Simulation summary

Formula; Symmetry; Theory; Remark; Result
triclinic Cu4P3O12; P-1; r²SCAN; -; "P–O nearest-neighbor distance 1.51 Å; Cu–O nearest-neighbor distance 1.82 Å"
Mg4Pt3Ag; R-3m; r²SCAN; -; electronic density of states at the Fermi level N(EF) 0.31 per eV per atom
monoclinic C18H18N2S2; Cc; r²SCAN+rVV10; -; "n-type DOS effective mass 3.0 m_0; effective density of states for electrons at T = 300 K 1.3e+20 per cm³; spacing of the two lowest CBs 0.09 eV; hole effective mass 13 m_0; hole density-of-states effective mass 8.7 m_0; effective DOS Nv (T = 300 K) 6.4e+20 per cm³"
tetragonal Hf-Zr-Fe compound Hf5ZrFe4; P4/mmm; r²SCAN; -; "Hf 5d projected DOS at the Fermi level (states/eV per Hf atom) 0.50; Zr 4d projected DOS at the Fermi level (states/eV per Zr atom) 1.37; Fe 3d projected DOS at the Fermi level (states/eV per Fe atom) 0.43"
LiAgSe; Fddd; r²SCAN; -; energy separation between the two highest valence bands 0.35 eV
monoclinic CsAgMoBr6 (cesium silver molybdenum bromide); C2; HSE06; -; "largest unsigned sphere-projected magnetic moment among molybdenum sites 2.13 Bohr magnetons; largest unsigned sphere-projected magnetic moment among silver sites 0.29 Bohr magnetons; largest unsigned sphere-projected magnetic moment among bromine sites 0.12 Bohr magnetons"
triclinic C20H5F5; P-1; HSE06; -; computed band gap Eg 2.54 eV
rhombohedral SrCeN2 (strontium cerium nitride); R-3m; HSE06; -; computed band gap Eg 2.12 eV
BaMg4Al; Pmma; r²SCAN; -; formation enthalpy -0.07 eV/atom
monoclinic Ba4CaU3O12 (barium calcium uranium oxide); C2/m; r²SCAN+U shifted to the HSE06 gap; -; "n(0) 2.03; electronic part of the relative permittivity (εel) 4.14; refractive index at a wavelength of 589 nm 2.11; birefringence in the long-wavelength limit 0.054; 589 nm birefringence 0.054; direct optical absorption onset E_onset at 1 μm⁻¹ 1.81 eV"
GdTbAg2Te4; Cmm2; r²SCAN+rVV10; 4f levels left out; "computed direct band gap 1.10 eV; computed band-gap energy (incl. SOC) 1.07 eV"
tetragonal Co12In4C3 (cobalt indium carbide); P4/mmm; r²SCAN; -; formation enthalpy 0.12 eV/atom
monoclinic Ba4AsNI2; P2/m; HSE06; -; "computed direct band gap 1.61 eV; computed band-gap energy (incl. SOC) 1.58 eV; computed lowest direct energy gap with spin–orbit effects 1.58 eV"
tetragonal Sr2IrSnN (strontium iridium tin nitride); P4/mmm; r²SCAN; -; "volume-specific absorption cross-section σ_abs/V of a small sphere in H₂O (400–700 nm) 30 μm²/μm³; volume-specific absorption cross-section σ_abs/V of a small sphere in H₂O (700–1350 nm) 6.8 μm²/μm³"
hexagonal MgV4AlC2 (magnesium vanadium aluminum carbide); P-6m2; r²SCAN; -; formation enthalpy -0.44 eV/atom
CaAl2F8; C2/c; r²SCAN; -; conduction-band effective mass 0.59 m_0